P substituting for Se (site 1 of 3) in CdHg3Se4 (Pmn21) (1 in 16) was studied in HISS (remark: doubtful), where its M_tot per cell equals 1 μ_B.
Pt substituting for Cr in KCrS2 (R3m) (1 in 7) was studied in DFT-PBEsol, where its M_tot per cell equals 17 μ_B and its largest on-site spin moment equals 2.760 μ_B.
W_Y (site 2 of 2) in hexagonal yttrium indium oxide (P63cm, #185) (1-in-6 replacement) was studied in DSH (remark: doubtful), where its M_tot per cell equals 2.5 μ_B and its largest on-site spin moment equals 1.999 μ_B.
Neutral V_N (site 2 of 2) in CoN2O2I (Pnma, #62) (simulation box of 48 atoms) was studied in r²SCAN+rVV10, where its M_tot per cell equals 1 μ_B and its largest on-site spin moment equals 1.126 μ_B.
Ag_Cd in CdYbNa2Sb2 (Pmc21, #26) (1-in-4 replacement) was studied in DFT-r2SCAN (remark: doubtful; 4f moments left out), where its M_tot per cell equals 0.012 μ_B and its largest on-site spin moment equals 0.001 μ_B.
Within r²SCAN+D3(BJ), neutral V_Ge (site 1 of 2) in Ge3SiC4 (P-6m2, #187) (simulation box of 32 atoms) is found to have a M_tot per cell of 4 μ_B and a largest on-site spin moment of 0.816 μ_B.
Neutral V_O (site 1 of 7) in Cu3K2Ge5O14 (P-1, #2) (simulation box of 48 atoms) was studied in r²SCAN+D3(BJ), where its M_tot per cell equals 6 μ_B and its largest on-site spin moment equals 0.692 μ_B.
Within r²SCAN+SOC, Ir_Se (site 2 of 2) in ε-gallium(II) selenide (doped with 25% iridium) (remark: doubtful) is found to have a M_tot per cell of 0.485 μ_B, a largest on-site spin moment of 0.427 μ_B and a max. abs. orbital moment on a single atom of 0.126 μ_B.